DFT results

| Formula | Space group | Case | Method | Remark | Result |
|---|---|---|---|---|---|
| Ni4In3Sn3 | P2/c | 2 + 2 superlattice | SG4 | - | density of states within about 0.4 eV of the Fermi energy 0.407 states/eV per atom |
| tetragonal HfN2Sc | P4/mmm, no. 123 | - | optB88-vdW | - | density of states within about 0.4 eV of the Fermi energy 0.218 states/eV per atom |
| trigonal BiIn8Sb | P-3m1, no. 164 | 1/1 superlattice | hybrid DFT (HSE06) | doubtful: differences from other cells or methods may come from unequal k-meshes, smearings or other settings | density of states within about 0.4 eV of the Fermi energy 0.368 states/eV per atom |
| orthorhombic AlFePRu | Pmm2, no. 25 | 1/1 superlattice | DFT (r2SCAN) | - | density of states within about 0.4 eV of the Fermi energy 0.493 states/eV per atom; near-E_F spin polarization -52.50 %; maximum local spin moment 2.266 μ_B |
| tetragonal WGe2 (tungsten digermanide) | I4/mmm, no. 139 | - | r²SCAN-L | - | density of states within about 0.4 eV of the Fermi energy 0.263 states/eV per atom |
| Cu4Ge2Se3S3 | Pmm2 | 1 + 1 superlattice | TM | - | density of states within about 0.4 eV of the Fermi energy 0.168 states/eV per atom |
| Hf6FeSe2 | P-62m | - | hybrid DFT (HSE06) | - | density of states within about 0.4 eV of the Fermi energy 0.408 states/eV per atom |
| orthorhombic CoFeIr4Mo2 | Pmmm, no. 47 | 2/2 superlattice | rVV10 | - | density of states within about 0.4 eV of the Fermi energy 0.889 states/eV per atom |
| tetragonal AgIn4Ni | P4/mbm, no. 127 | 2/2 superlattice | DFT (LDA) | - | density of states within about 0.4 eV of the Fermi energy 0.435 states/eV per atom |
| tetragonal RhTi4Zn | P4/mmm, no. 123 | 1/1 superlattice | hybrid DFT (HSE06) | - | density of states within about 0.4 eV of the Fermi energy 0.414 states/eV per atom |
| tetragonal Cu4Rh | I4/m, no. 87 | - | BEEF-vdW | doubtful: the average over energy may be far from the value at the Fermi level itself, and can even change the other way | density of states within about 0.4 eV of the Fermi energy 0.624 states/eV per atom |
| tetragonal CrRh3Zn2 | P4/mmm, no. 123 | - | DFT-PBEsol | doubtful | density of states within about 0.4 eV of the Fermi energy 0.788 states/eV per atom |
| MnFe | Pm-3m | - | OFR2 | - | density of states within about 0.4 eV of the Fermi energy 1.266 states/eV per atom; near-E_F spin polarization 65.79 %; maximum local spin moment 1.905 μ_B |
| orthorhombic CoGeZn | Amm2, no. 38 | - | DFT-PBEsol | - | density of states within about 0.4 eV of the Fermi energy 0.582 states/eV per atom |
| tetragonal FeGaMnNi4Si | P4/mmm, no. 123 | 1/1 superlattice | DFT (LDA) | - | density of states within about 0.4 eV of the Fermi energy 0.747 states/eV per atom; near-E_F spin polarization -40.08 %; maximum local spin moment 3.424 μ_B |
| trigonal AlCo2Si2 | P-3m1, no. 164 | - | AM05 | - | density of states within about 0.4 eV of the Fermi energy 0.331 states/eV per atom |
| tetragonal Ba4PPb | P4/mmm, no. 123 | - | DFT-PBEsol | - | density of states within about 0.4 eV of the Fermi energy 0.610 states/eV per atom; G_H 9.69 GPa; VRH-averaged elastic modulus E 25.74 GPa; elastic modulus C11 39.33 GPa; elastic modulus C12 22.26 GPa; elastic modulus C13 12.25 GPa |
| monoclinic Mo2NiPt | P2/m, no. 10 | 4/4 superlattice | DFT (r2SCAN) | - | density of states within about 0.4 eV of the Fermi energy 0.713 states/eV per atom |
| tetragonal Ta2Si (ditantalum silicide) | I4/mcm, no. 140 | - | DFT (LDA) | - | density of states within about 0.4 eV of the Fermi energy 0.605 states/eV per atom |
| LaCuHg2 | Cmcm | - | DFT-PBEsol | - | density of states within about 0.4 eV of the Fermi energy 0.643 states/eV per atom |
| Sb | I41/amd | - | hybrid DFT (HSE06) | - | density of states within about 0.4 eV of the Fermi energy 0.502 states/eV per atom |
| monoclinic BiCo2In2Ni2Sb | Pm, no. 6 | 1/1 superlattice | WC | - | density of states within about 0.4 eV of the Fermi energy 0.767 states/eV per atom |
| rhombohedral AlAuCuSc4Zn | R-3m, no. 166 | 2/2 superlattice | r²SCAN+SOC | - | density of states within about 0.4 eV of the Fermi energy 0.715 states/eV per atom |
| tetragonal CdHgSe2 | P4/nmm, no. 129 | 4/4 superlattice | DFT (r2SCAN) | - | density of states within about 0.4 eV of the Fermi energy 0.374 states/eV per atom |